{"formula": "Fe2Co3Ni3", "sg": "P-4m2, #115", "case": "+2.25% biaxial strain in the (001) plane, other dimensions held", "xc": "PBEsol", "electronic density of states near the Fermi level (within about 0.2 eV) [states/eV per atom]": 0.778, "spin polarization near EF [%]": -55.63, "maximum site-projected spin moment [μ_B]": 2.746, "E_strain [meV/atom]": 15.18, "average in-plane normal stress (+ tensile, − compressive) [GPa]": 9.940}